Calculated properties

When Y2Zn3Al (Cm) is calculated with PBEsol, the phonon-limited resistivity at 300 K is 37.2 μΩ cm.
We ran r2SCAN on BaCaBi2O4I2 (Amm2) (+1% biaxial strain in the (001) plane) (remark: without LO-TO splitting) and found that its top optical phonon is 527 cm-1.
We ran HSE06 on TaIr2Ni (P4/mmm) and found that its elastic constant C13 is 242.9 GPa, its elastic constant C33 is 482.9 GPa, its elastic constant C44 is 182.6 GPa, its Poisson's ratio (Hill average) is 0.290, its longitudinal speed of sound in a polycrystal is 5.286 km/s and its transverse speed of sound in a polycrystal is 2.873 km/s.
We ran PBEsol on LaCrSi2 (Cmcm) (remark: not the ground state) and found that its volume is 18.3 Å³/atom.
When CsAlSi (P-6m2) is calculated with HSE06, the volume is 32.5 Å³/atom.
When Zr3Cu2 (I4/mmm) (under an applied pressure of 4 GPa) is calculated with MACE-MPA-0 (machine-learned potential), the lowest optical phonon at the zone centre (negative if imaginary) is 92.45 cm⁻¹.
When Zr3Ga (Pm-3n) is calculated with r2SCAN (remark: without LO-TO splitting), the top optical phonon is 251 cm-1.
We ran PBEsol on WNb2Si2 (P4/mbm) and found that its bulk modulus is 227 GPa.
When NiAs-type titanium arsenide (applied [11-20]–[1-100] shear of +4.5%) is calculated with rev-vdW-DF2, the density of states within about 0.2 eV of the Fermi level is 0.824 states/eV per atom, the mean Fermi velocity is 2.893 10⁵ m/s, the energy relative to the unstrained cell is 5.815 meV/atom and the shear stress is 2.322 GPa.
We ran PET-OMAD-S (machine-learned potential) on BAl2P2As (I-4m2) and found that its lowest optical phonon at the zone centre (negative if imaginary) is 94.46 cm⁻¹.
When Cd2HgS2Te (I-4m2) is calculated with SevenNet-l3i5 (machine-learned potential), the energy of formation is -0.39 eV/atom.
We ran HSE06 on In2Ga2PAs3 (P3m1) (remark: without LO-TO splitting) and found that its top optical phonon is 334 cm-1.